DFT results

[MS-B86bl] CaMgGe (calcium magnesium germanide) [Pnma, orthorhombic], (001) surface, film thickness 4.1 Å: electron affinity = 2.0 eV
[r2SCAN] W, lanthanum at a substitutional site, dopant: La, 12.5%: mean density of states in a window of roughly ±0.4 eV centred on EF = 0.571 states/eV per atom